Ag1 Bi1 Sr1 (F-43m), (1 1 0) face, 12.5 Å film; r2SCAN+D3(BJ); electron affinity 3.34 eV
P1 Pd1 S1 (Pbcn), free-standing 2D crystal, 2 layers; HISS; electron affinity 4.09 eV
In2TeSe (Cm), sheet, 2 layers; rVV10 (remark: doubtful); electron affinity 4.51 eV
Ce1 Cl6 Cs2 (P-3m1), (0001) face, 18.0 Å film; N12-SX; electron affinity 3.79 eV